| compound | symmetry | case | method | remark | result |
|---|---|---|---|---|---|
| ZrS | P4/nmm | Ti substituting for Zr, 1 in 16 | HSE06 | - | mean density of states in a window of roughly ±0.4 eV centred on E<sub>F</sub> 0.478 states/eV per atom |
| CrNi<sub>8</sub> | I4/mmm, no. 139 | Mn<sub>Ni</sub> center (next to 1 Cr and 11 Ni), 1 out of 24 | PBEsol | doubtful | mean density of states in a window of roughly ±0.4 eV centred on E<sub>F</sub> 1.417 states/eV per atom; spin polarization ratio near the Fermi energy -21.07 %; total spin moment m<sub>s</sub> of the cell 5.638 μ_B; maximum site-projected spin moment 2.643 μ_B |
| Sc3C2Sb | P63/mmc | - | PBEsol | doubtful: the average over energy may be far from the value at the Fermi level itself, and can even change the other way | mean density of states in a window of roughly ±0.4 eV centred on E<sub>F</sub> 0.520 states/eV per atom |
| VNi<sub>6</sub>In | P4/mmm, no. 123 | - | LDA | doubtful: the average over energy may be far from the value at the Fermi level itself, and can even change the other way | mean density of states in a window of roughly ±0.4 eV centred on E<sub>F</sub> 0.692 states/eV per atom |
| TiCo<sub>4</sub>Pt | F-43m, no. 216 | - | BLYP | doubtful | mean density of states in a window of roughly ±0.4 eV centred on E<sub>F</sub> 1.321 states/eV per atom; spin polarization ratio near the Fermi energy -63.35 %; maximum site-projected spin moment 1.457 μ_B |
| Sc<sub>2</sub>FeSiGe | C2/m, no. 12 | - | r2SCAN | - | mean density of states in a window of roughly ±0.4 eV centred on E<sub>F</sub> 0.588 states/eV per atom; modulus of rigidity (Hill average) 78.56 GPa; Young's modulus (Voigt–Reuss–Hill average) 194.0 GPa; VRH Poisson's ratio 0.235; polycrystalline P-wave velocity 6.749 km/s; S-wave velocity of the polycrystalline material 3.973 km/s |
| IrIn<sub>2</sub> | Fm-3m, no. 225 | neutral Ir<sub>i</sub> center, 24-atom simulation cell | HSE06 | - | mean density of states in a window of roughly ±0.4 eV centred on E<sub>F</sub> 0.341 states/eV per atom |
| MgPd<sub>2</sub>Ga | P4/mmm, no. 123 | - | vdW-DF-C09 | - | mean density of states in a window of roughly ±0.4 eV centred on E<sub>F</sub> 0.399 states/eV per atom |
| CrCo<sub>3</sub> | P4/mmm, no. 123 | - | PBEsol | - | mean density of states in a window of roughly ±0.4 eV centred on E<sub>F</sub> 1.382 states/eV per atom; spin polarization ratio near the Fermi energy -16.65 %; maximum site-projected spin moment 1.526 μ_B |
| TaNb<sub>14</sub>Rh | P4/mmm, no. 123 | neutral V<sub>Nb</sub> center (site 5 of 5), 32-atom simulation cell | HSE06 | - | mean density of states in a window of roughly ±0.4 eV centred on E<sub>F</sub> 0.895 states/eV per atom |
| TiCo<sub>2</sub>Al<sub>5</sub> | I4/mmm, no. 139 | neutral Co<sub>Al</sub> center (12-fold site), 32-atom simulation cell | vdW-DF2 | - | mean density of states in a window of roughly ±0.4 eV centred on E<sub>F</sub> 0.607 states/eV per atom; spin polarization ratio near the Fermi energy -4.69 %; total spin moment m<sub>s</sub> of the cell 0.964 μ_B; maximum site-projected spin moment 0.997 μ_B |
| Y2Sc4Ge3O2 | I4/mmm | neutral Ge vacancy (8-fold site), 33-atom cell | r2SCAN | - | mean density of states in a window of roughly ±0.4 eV centred on E<sub>F</sub> 0.605 states/eV per atom |
| Sn<sub>2</sub>Ge<sub>3</sub>C | P3m1, no. 156 | N<sub>C</sub> center, 1 out of 4 | rMS-RPBEl | - | mean density of states in a window of roughly ±0.4 eV centred on E<sub>F</sub> 0.172 states/eV per atom |
| Mn<sub>3</sub>TeO<sub>8</sub> | P2, no. 3 | neutral V<sub>O</sub> center (site 1 of 4), 24-atom simulation cell | r2SCAN+rVV10 | - | mean density of states in a window of roughly ±0.4 eV centred on E<sub>F</sub> 0.181 states/eV per atom; spin polarization ratio near the Fermi energy 99.33 %; total spin moment m<sub>s</sub> of the cell 24 μ_B; maximum site-projected spin moment 3.864 μ_B |
| Rh<sub>3</sub>Zn | P6<sub>3</sub>/mmc, no. 194 | neutral V<sub>Zn</sub> center, 24-atom simulation cell | PBEsol | - | mean density of states in a window of roughly ±0.4 eV centred on E<sub>F</sub> 1.369 states/eV per atom |
| Pt<sub>7</sub>Cu<sub>5</sub> | C2, no. 5 | - | r2SCAN+rVV10 | - | mean density of states in a window of roughly ±0.4 eV centred on E<sub>F</sub> 0.858 states/eV per atom |
| ordered TaW<sub>4.5</sub>Mo<sub>0.5</sub> | I4/mmm, no. 139 | neutral V<sub>W</sub> center (site 1 of 4), 24-atom simulation cell | HSE06 | - | mean density of states in a window of roughly ±0.4 eV centred on E<sub>F</sub> 0.416 states/eV per atom |
| IrRh<sub>6</sub>Zn | P4/mmm, no. 123 | neutral V<sub>Zn</sub> center, 32-atom simulation cell | HSE12s | - | mean density of states in a window of roughly ±0.4 eV centred on E<sub>F</sub> 0.693 states/eV per atom |
| YNiSi | I4<sub>1</sub>md, no. 109 | neutral V<sub>Y</sub> center, 30-atom simulation cell | LDA | - | mean density of states in a window of roughly ±0.4 eV centred on E<sub>F</sub> 0.740 states/eV per atom |
| Ag7Al3 | P-1 | Sn substituting for Al (next to 12 Ag), 1 in 9 | PBEsol | doubtful | mean density of states in a window of roughly ±0.4 eV centred on E<sub>F</sub> 0.262 states/eV per atom |
| Hf<sub>2</sub>Co<sub>6</sub>B | P4/mmm, no. 123 | neutral Hf<sub>Co</sub> center (13-fold site), 36-atom simulation cell | PBEsol | - | mean density of states in a window of roughly ±0.4 eV centred on E<sub>F</sub> 0.782 states/eV per atom; spin polarization ratio near the Fermi energy -25.01 %; total spin moment m<sub>s</sub> of the cell 6.057 μ_B; maximum site-projected spin moment 0.508 μ_B |
| Sr<sub>2</sub>Mg<sub>2</sub>SiGe | P4mm, no. 99 | neutral V<sub>Si</sub> center, 24-atom simulation cell | HISS | - | mean density of states in a window of roughly ±0.4 eV centred on E<sub>F</sub> 0.277 states/eV per atom |
| La2Ni3AlGe4 | P-4m2 | Ga substituting for Ge (site 1 of 3), 12.5% Ga | PBEsol | - | mean density of states in a window of roughly ±0.4 eV centred on E<sub>F</sub> 0.430 states/eV per atom |
| Fe6In2B | P-62m | - | r2SCAN | - | mean density of states in a window of roughly ±0.4 eV centred on E<sub>F</sub> 0.519 states/eV per atom; spin polarization ratio near the Fermi energy -57.58 %; maximum site-projected spin moment 2.767 μ_B; m<sub>L</sub> (most magnetic element) 0.065 μ_B |